DFT results

Formula  Space group  Functional  Remark  Enthalpy of mixing ΔH_mix from the P-31m end members CaRu2O6 and CaRu2S6 [meV per atom]
monoclinic CaO5Ru2S  Cm, No. 8  DFT (PBEsol)  doubtful: the cell and its end members may not have kept one structure  70.02